DFT results

[rVV10] HfSbTe4 (No. 12): E_f = -0.4 eV/atom
[mTASK] GaBN2 (No. 156), (11-20) facet, slab thickness = 7.2 Å: conduction band minimum below the vacuum level = 1.7 eV
[r²SCAN] Zn2AgY3 (No. 123), (101) facet, slab thickness = 10.1 Å: WF = 3.4 eV
[PBEsol] TaCu2Al (P4/mmm): E_f = -0.1 eV/atom